Calculated properties

MnCo2Al (Fm-3m) / DFT-PBEsol (remark: doubtful: the average over energy may be far from the value at the Fermi level itself, and can even change the other way) / density of states within about 0.4 eV of the Fermi energy 0.731 states/eV per atom